Simulation summary

[GW (G0W0 from PBE)] BeTe in F-43m: theoretical min. direct gap = 4.686 eV [expt.: smallest direct gap 4.1 eV (298 K)]